Simulation summary

| compound | system | functional | remark | imaginary-mode wavenumber with the rest of the host held rigid [cm-1] | Ge–Ge distance between the attacked center and the leaving atom [angstrom] | distance of the molecule's oxygen atom from the attacked germanium atom [angstrom] | distance between the O of the molecule and the transferred H [angstrom] | distance of the transferred hydrogen atom from the leaving germanium atom [angstrom] |
|---|---|---|---|---|---|---|---|---|
| non-crystalline GeSe | reaction Ge-Ge + CH3OH → Ge-OCH3 + H-Ge of one molecule with one Ge-Ge bond, at the saddle point for a chosen 2.72 Å Ge–Ge bond whose attacked Ge is bonded to 2 Se and 1 Ge and whose leaving Ge is bonded to 2 Se and 2 Ge at 114°, 115° and 127° to it | r2SCAN+rVV10 | a learned potential made the glass | 822 | 3.21 | 2.00 | 1.32 | 1.72 |